| Compound | Symmetry | Method | Remark | Highest optical phonon frequency at Γ [cm⁻¹] |
|---|---|---|---|---|
| Ga2 Mg1 Nb1 | P4/mmm | GGA-PBEsol | without LO-TO splitting | 313 |
| BaCaAuP | F-43m | GGA-PBEsol | without LO-TO splitting | 158 |
| Cs4 I2 O1 | I4/mmm | PET-OMAD-S (machine-learned potential) | without LO-TO splitting | 201 |
| Cd7 S2 Se3 Te2 | R3m | Stillinger-Weber (force field) | without LO-TO splitting | 351 |